Calculated properties

r2SCAN molecular dynamics predicts that one impact of a neutral 50 eV Ar atom on rearranged form of amorphous Si3N4 with F and NH (incident at 30° from the normal, on a line that passes 0.63 Å from N 1.0 Å below the top and 1.27 Å from H 0.8 Å below the top, slab at 0 K) (remark: not checked against measurements; the slab is thin for this impact; one trajectory, not a mean; a learned potential made the glass) has an outgoing kinetic energy of the scattered argon projectile of 2.43 eV, a percentage of initial kinetic energy retained by the reflected argon of 4.9 %, an exit angle of the scattered Ar from the surface normal of 28 ° and an angle between the incoming and outgoing velocity vectors of the reflected argon of 122 °. r2SCAN molecular dynamics gives one impact of a neutral 25 eV Ar atom on aminated m-HfO2(001) bearing 3.8 μ-NH2 and 3.8 μ-OH per nm² (incident along the normal, aimed at a point 0.1 Å from the highest Hf atom, on a line that passes 1.90 Å from H 1.2 Å above the top and 1.82 Å from N 0.4 Å above the top, slab at 0 K) (remark: not checked against measurements; one trajectory, not a mean) an outgoing kinetic energy of the scattered argon projectile of 12.45 eV, a percentage of initial kinetic energy retained by the reflected argon of 49.8 %, an exit angle of the scattered Ar from the surface normal of 39 ° and an angle between the incoming and outgoing velocity vectors of the reflected argon of 141 °.